r2SCAN predicts that SrTiV2O8 (space group C2/m) has a Froehlich coupling parameter of the electron polaron of 3.32, a conduction-band polaron binding energy of 239 meV, a polaronic electron mass of 3.0 m_0, a hole–LO-phonon Fröhlich coupling αh of 4.61, a polaron binding energy Ep (holes) of 348 meV and an effective longitudinal optical phonon frequency of 70 meV.